Simulation summary

the aqueous equilibrium [Fe(H2O)6]³⁺ + CHO2⁻ ⇌ [Fe(CH2O2)(OH)(H2O)4]²⁺ + H2O, ligand, in any protonation state: formate; r2SCAN-D4/SMD//B3LYP-D4 with no outer waters (remark: the same calculation in ωB97M-V/SMD missed its lab check; the method's mean absolute error on like measurements is 8.8 log units); log K for binding at 25 °C 14.2
the aqueous equilibrium [Cu(H2O)6]²⁺ + CO3²⁻ ⇌ [Cu(CO3)(H2O)4] + 2 H2O, ligand, in any protonation state: carbonate; ωB97M-V/SMD//B3LYP-D4 with no outer waters (remark: this method missed its lab check; the method's mean absolute error on like measurements is 8.1 log units); log K for binding at 25 °C 22.4; standard free energy of reaction (ΔG°_r, 25 °C) -127.6 kJ/mol
aqueous-phase reaction [Ni(H2O)6]²⁺ + C2H7NO → [Ni(C2H7NO)(H2O)4]²⁺ + 2 H2O, ligand, in any protonation state: ethanolamine; r2SCAN-D4/SMD//B3LYP-D4 with 12 explicit outer waters (remark: the same calculation in ωB97M-V/SMD missed its lab check; the method's mean absolute error on like measurements is 1.9 log units); log K for binding at 25 °C 6.6
H2NSO3⁻ binding to [In(H2O)6]³⁺ in water (giving [In(H2NSO3)(H2O)5]²⁺ + H2O), ligand, in any protonation state: sulfamate; DLPNO-CCSD(T)/CBS//B3LYP-D4 plus ωB97M-V/SMD solvation with no outer waters (remark: the same calculation in ωB97M-V/SMD missed its lab check; the method's mean absolute error on like measurements is 9.5 log units); log K for binding at 25 °C 4.0
the aqueous equilibrium [Ru(H2O)6]³⁺ + HPO4²⁻ ⇌ [Ru(HPO4)(H2O)5]⁺ + H2O, ligand, in any protonation state: phosphate; ωB97M-V/SMD//B3LYP-D4 with no outer waters (remark: this method missed its lab check; the method's mean absolute error on like measurements is 8.1 log units); log K for binding at 25 °C 26.4; standard free energy of reaction (ΔG°_r, 25 °C) -150.4 kJ/mol
the aqueous equilibrium [Ru(C3H2O4)(H2O)4]⁺ + C3H2O4²⁻ ⇌ [Ru(C3H2O4)2(H2O)2]⁻ + 2 H2O, ligand, in any protonation state: malonate; r2SCAN-D4/SMD//B3LYP-D4 with 12 explicit outer waters (remark: the same calculation in ωB97M-V/SMD missed its lab check; the method's mean absolute error on like measurements is 1.9 log units); log K for binding at 25 °C 6.4
formation of [In(NH2OH)2(H2O)4]³⁺ from [In(NH2OH)(H2O)5]³⁺ and NH2OH in water with loss of H2O, ligand, in any protonation state: hydroxylamine; LC-ωPBE-D3(BJ)/SMD//B3LYP-D4 with no outer waters (remark: the same calculation in ωB97M-V/SMD missed its lab check; the method's mean absolute error on like measurements is 8.8 log units); log K for binding at 25 °C 4.6
reaction [Ce(HO2)(H2O)7]³⁺ + HO2⁻ ⇌ [Ce(HO2)2(H2O)5]²⁺ + 2 H2O in aqueous solution, ligand, in any protonation state: peroxide; ωB97M-V/SMD//B3LYP-D4 with no outer waters (remark: this method missed its lab check; the method's mean absolute error on like measurements is 8.1 log units); log K for binding at 25 °C 21.5; standard free energy of reaction (ΔG°_r, 25 °C) -122.9 kJ/mol
[Zn(H2O)6]²⁺ + C2H2O2S²⁻ = [Zn(C2H2O2S)(H2O)4] + 2 H2O (aqueous), ligand, in any protonation state: thioglycolate; ωB97M-V/SMD//B3LYP-D4 with 12 explicit outer waters (remark: this method missed its lab check; the method's mean absolute error on like measurements is 1.8 log units); log K for binding at 25 °C 9.8; standard free energy of reaction (ΔG°_r, 25 °C) -56.1 kJ/mol
reaction of [Co(C2H3N3)(H2O)5]²⁺ with C2H3N3 in water to give [Co(C2H3N3)2(H2O)4]²⁺ and H2O, ligand, in any protonation state: 1,2,4-triazole; ωB97M-V/SMD//B3LYP-D4 with 12 explicit outer waters (remark: this method missed its lab check; the method's mean absolute error on like measurements is 1.8 log units); log K for binding at 25 °C 3.3; standard free energy of reaction (ΔG°_r, 25 °C) -18.8 kJ/mol
the aqueous equilibrium [Co(H2O)6]²⁺ + C2H2O2S²⁻ ⇌ [Co(C2H2O2S)(H2O)4] + 2 H2O, ligand, in any protonation state: thioglycolate; ωB97M-V/SMD//B3LYP-D4 with no outer waters (remark: this method missed its lab check; the method's mean absolute error on like measurements is 8.1 log units); log K for binding at 25 °C 21.4; standard free energy of reaction (ΔG°_r, 25 °C) -122.0 kJ/mol
substitution equilibrium [Au(H2O)4]³⁺ + Br⁻ ⇄ [AuBr(H2O)3]²⁺ + H2O in aqueous medium; PBE0-D3(BJ)/SMD//B3LYP-D4 with 12 explicit outer waters (remark: the same calculation in ωB97M-V/SMD missed its lab check; the method's mean absolute error on like measurements is 2.2 log units); log K for binding at 25 °C 11.9
reaction [CdF2(H2O)4] + F⁻ ⇌ [CdF3(H2O)2]⁻ + 2 H2O in aqueous solution; ωB97M-V/C-PCM//B3LYP-D4 with no outer waters (remark: the same calculation in ωB97M-V/SMD missed its lab check); log K for binding at 25 °C 9.9
reaction [Cu(H2O)4]⁺ + C7H5N2⁻ ⇌ [Cu(C7H6N2)(OH)] + 3 H2O in aqueous solution, ligand, in any protonation state: benzimidazole; LC-ωPBE-D3(BJ)/SMD//B3LYP-D4 with no outer waters (remark: the same calculation in ωB97M-V/SMD missed its lab check; the method's mean absolute error on like measurements is 8.8 log units); log K for binding at 25 °C 20.4
aqueous equilibrium [Ce(H2O)8]³⁺ + NH3 ⇌ [Ce(NH3)(H2O)8]³⁺; PBE0-D3(BJ)/SMD//B3LYP-D4 with no outer waters (remark: the same calculation in ωB97M-V/SMD missed its lab check; the method's mean absolute error on like measurements is 8.8 log units); log K for binding at 25 °C -0.2
the aqueous equilibrium [Sr(H2O)9]²⁺ + SO4²⁻ ⇌ [Sr(SO4)(H2O)7] + 2 H2O, ligand, in any protonation state: sulfate; ωB97M-V/SMD//B3LYP-D4 with 12 explicit outer waters (remark: this method missed its lab check; the method's mean absolute error on like measurements is 1.8 log units); log K for binding at 25 °C 0.6; standard free energy of reaction (ΔG°_r, 25 °C) -3.6 kJ/mol
[Co(H3SiO4)(H2O)5]⁺(aq) + H3SiO4⁻(aq) ⇌ [Co(H3SiO4)2(H2O)4](aq) + H2O, ligand, in any protonation state: silicate; ωB97M-V/SMD//B3LYP-D4 with no outer waters (remark: this method missed its lab check; the method's mean absolute error on like measurements is 8.1 log units); log K for binding at 25 °C 8.3; standard free energy of reaction (ΔG°_r, 25 °C) -47.1 kJ/mol
the aqueous equilibrium [Ru(H2O)6]³⁺ + F⁻ ⇌ [RuF(H2O)5]²⁺ + H2O; PBE0-D3(BJ)/SMD//B3LYP-D4 with 12 explicit outer waters (remark: the same calculation in ωB97M-V/SMD missed its lab check; the method's mean absolute error on like measurements is 2.2 log units); log K for binding at 25 °C 1.9
the aqueous equilibrium [Ba(H2O)9]²⁺ + C5H7O2⁻ ⇌ [Ba(C5H7O2)(H2O)7]⁺ + 2 H2O, ligand, in any protonation state: acetylacetonate; ωB97M-V/SMD//B3LYP-D4 with no outer waters (remark: this method missed its lab check; the method's mean absolute error on like measurements is 8.1 log units); log K for binding at 25 °C 5.8; standard free energy of reaction (ΔG°_r, 25 °C) -33.2 kJ/mol
aqueous equilibrium [Ga(H2O)6]³⁺ + C6H5O7³⁻ ⇌ [Ga(C6H5O7)(H2O)3] + 3 H2O, ligand, in any protonation state: citrate; LC-ωPBE-D3(BJ)/SMD//B3LYP-D4 with no outer waters (remark: the same calculation in ωB97M-V/SMD missed its lab check; the method's mean absolute error on like measurements is 8.8 log units); log K for binding at 25 °C 37.8
reaction of [Mn(H2O)6]²⁺ with C2H3N3 in water to give [Mn(C2H3N3)(H2O)5]²⁺ and H2O, ligand, in any protonation state: 1,2,4-triazole; PBE0-D3(BJ)/SMD//B3LYP-D4 with 12 explicit outer waters (remark: the same calculation in ωB97M-V/SMD missed its lab check; the method's mean absolute error on like measurements is 2.2 log units); log K for binding at 25 °C 2.7
the aqueous equilibrium [Ga(H2O)6]³⁺ + N2H4 ⇌ [Ga(N2H5)(OH)(H2O)4]³⁺ + H2O, ligand, in any protonation state: hydrazine; ωB97M-V/C-PCM//B3LYP-D4 with no outer waters (remark: the same calculation in ωB97M-V/SMD missed its lab check); log K for binding at 25 °C 10.7
reaction of [Cu(H2O)4]⁺ with C3H4N2 in water to give [Cu(C3H4N2)(H2O)3]⁺ and H2O, ligand, in any protonation state: pyrazole; PBE0-D3(BJ)/SMD//B3LYP-D4 with no outer waters (remark: the same calculation in ωB97M-V/SMD missed its lab check; the method's mean absolute error on like measurements is 8.8 log units); log K for binding at 25 °C 5.7
replacement of H2O in [MoF5(H2O)] by F⁻ to form [MoF6]⁻ in aqueous solution; LC-ωPBE-D3(BJ)/SMD//B3LYP-D4 with no outer waters (remark: the same calculation in ωB97M-V/SMD missed its lab check; the method's mean absolute error on like measurements is 8.8 log units); log K for binding at 25 °C 23.6
substitution equilibrium [Ce(H2O)8]³⁺ + F⁻ ⇄ [CeF(H2O)7]²⁺ + H2O in aqueous medium; ωB97M-V/SMD//B3LYP-D4 with no outer waters (remark: this method missed its lab check; the method's mean absolute error on like measurements is 8.1 log units); log K for binding at 25 °C 18.2; standard free energy of reaction (ΔG°_r, 25 °C) -103.7 kJ/mol
reaction of [Cu(H2O)4]⁺ with C2H3N in water to give [Cu(C2H3N)(H2O)3]⁺ and H2O, ligand, in any protonation state: acetonitrile; PBE0-D3(BJ)/SMD//B3LYP-D4 with no outer waters (remark: the same calculation in ωB97M-V/SMD missed its lab check; the method's mean absolute error on like measurements is 8.8 log units); log K for binding at 25 °C 5.5
reaction of [Zn(C2H3N3)(H2O)5]²⁺ with C2H3N3 in water to give [Zn(C2H3N3)2(H2O)4]²⁺ and H2O, ligand, in any protonation state: 1,2,4-triazole; ωB97M-V/SMD//B3LYP-D4 with 12 explicit outer waters (remark: this method missed its lab check; the method's mean absolute error on like measurements is 1.8 log units); log K for binding at 25 °C -0.1; standard free energy of reaction (ΔG°_r, 25 °C) 0.4 kJ/mol
the aqueous equilibrium [Co(H2O)6]²⁺ + C2H3N4⁻ ⇌ [Co(C2H3N4)(H2O)5]⁺ + H2O, ligand, in any protonation state: 3-amino-1,2,4-triazole; ωB97M-V/SMD//B3LYP-D4 with 12 explicit outer waters (remark: this method missed its lab check; the method's mean absolute error on like measurements is 1.8 log units); log K for binding at 25 °C 8.2; standard free energy of reaction (ΔG°_r, 25 °C) -46.6 kJ/mol
[Ru(H2O)6]³⁺(aq) + CO3²⁻(aq) ⇌ [Ru(HCO3)(OH)(H2O)4]⁺(aq) + H2O, ligand, in any protonation state: carbonate; ωB97M-V/SMD//B3LYP-D4 with no outer waters (remark: this method missed its lab check; the method's mean absolute error on like measurements is 8.1 log units); log K for binding at 25 °C 34.6; standard free energy of reaction (ΔG°_r, 25 °C) -197.4 kJ/mol
replacement of H2O in [PbF2(H2O)] by F⁻ to form [PbF3]⁻ in aqueous solution; ωB97M-V/C-PCM//B3LYP-D4 with no outer waters (remark: the same calculation in ωB97M-V/SMD missed its lab check); log K for binding at 25 °C 14.8
formation of [Ir(NH3)3(H2O)3]³⁺ from [Ir(NH3)2(H2O)4]³⁺ and NH3 in water with loss of H2O; DLPNO-CCSD(T)/CBS//B3LYP-D4 plus ωB97M-V/SMD solvation with no outer waters (remark: the same calculation in ωB97M-V/SMD missed its lab check; the method's mean absolute error on like measurements is 9.5 log units); log K for binding at 25 °C 14.6
the aqueous equilibrium [Fe(NH3)2(H2O)4]³⁺ + NH3 ⇌ [Fe(NH3)3(H2O)3]³⁺ + H2O; LC-ωPBE-D3(BJ)/SMD//B3LYP-D4 with no outer waters (remark: the same calculation in ωB97M-V/SMD missed its lab check; the method's mean absolute error on like measurements is 8.8 log units); log K for binding at 25 °C 7.3